Simulation summary

the gas-phase reaction HfCp2Cl2 + SiH3NHSiH3 → Hf(N(SiH3)2)CpCl2 + CpH, second reactant: a molecular model of an imide bridge; surface modeled: silicon nitride by transition-state theory with Eckart tunneling on r²SCAN-D4//ωB97X-D3(BJ) (remark: not checked against measurements) → log₁₀ of the rate coefficient in cm³ molecule⁻¹ s⁻¹ at 100 °C in the high-pressure limit -31.7, log₁₀ of the rate coefficient in cm³ molecule⁻¹ s⁻¹ at 200 °C in the high-pressure limit -28.5, log₁₀ of the rate coefficient in cm³ molecule⁻¹ s⁻¹ at 300 °C in the high-pressure limit -26.4, log₁₀ of the rate coefficient in cm³ molecule⁻¹ s⁻¹ at 400 °C in the high-pressure limit -24.8
SiO₂(101) (α-cristobalite, 4.9 single silanols/nm²), band of the O-H stretch of weakly hydrogen-bonded OH bonded to Si (2 modes per cell) at the reacting site after the step O-H* + SiPh(OMe)3 → O-SiPh(OMe)2* + MeOH, cell covering 1.6 square nanometres by r²SCAN+rVV10 (remark: not checked against measurements; the product may have lower forms) → IR intensity per cell from the dynamic dipole normal to the surface 8.9 km/mol
bare Mo(110), reaction MoO2(acac)2 → MoO(acac)2* + O* (MoO2(acac)2 = bis(acetylacetonato)dioxomolybdenum) at a full inhibitor layer of butanethiol (bound by BuSH → C4H9S* + ½ H2; 5.9 per nm²), less one molecule per cell,, 1.54 nm² cell by r²SCAN+rVV10 (remark: the inhibitors move aside, over an unknown barrier) → partial charge of the reacting O atom at the transition state from Bader analysis -1.12 e
Al6 Re1 (space group Cmcm), r²SCAN meta-GGA geometry, axes labelled c, a, b from longest to shortest by PBEsol → mean Fermi velocity vF 5.67 ×10⁵ m/s
gas-phase dissociative ionization e⁻ + WOCl4(NCMe) → WOCl4 + MeCN⁺ + 2 e⁻, NCMe: acetonitrile by ωB97M-V//ωB97X-D3(BJ) (remark: not checked against measurements) → Eth (thermochemical, 0 K) 12.57 eV
AlCl-covered Al-terminated Al₃Ti(110), 1.4 nm² of surface per periodic cell by RPBE//rev-vdW-DF2 (remark: not checked against measurements; the surface itself rearranges) → average binding energy per adsorbate at 8.6 per nm², with negative meaning bound -1.39 eV, average binding energy per adsorbate at 11.4 per nm², with negative meaning bound -1.12 eV
a 6-atom Mn cluster on Cu(111), lowest form found, unreacted with the surface by RPBE (remark: the same calculation in r2SCAN+rVV10 missed its lab check) → average adatom–adatom binding energy per atom of the cluster, isolated-adatom reference (positive = attractive) 0.35 eV, adatom detachment energy (one atom, final state an isolated adatom) 0.61 eV, binding energy per atom relative to free atoms (positive = bound) 2.39 eV, E_frag (4 + 2 atoms, fragments adsorbed) 1.10 eV, E_frag (3 + 3 atoms, fragments adsorbed) 1.00 eV
fluorine–rhenium neutral-atom pair in isolation, lowest state found, referenced to the free atoms by scalar-relativistic PBE0 (remark: not checked against measurements) → interaction potential at an internuclear distance of 0.5 Å 983.8 eV, interaction potential at an internuclear distance of 0.6 Å 531.6 eV, interaction potential at an internuclear distance of 0.7 Å 292.8 eV